DFT results

compound	space group	theory	hole mass (harmonic mean over directions) [m_e]	shear modulus (Hill average) [GPa]	Young's modulus (Hill average) [GPa]	highest zone-centre vibration of the computed cell [cm⁻¹]	Poisson's ratio (Hill average)	longitudinal speed of sound in a polycrystal [km/s]
CsKPdBr₄	#119	AM05	3.430	4.20	10.70	251.4	0.273	1.959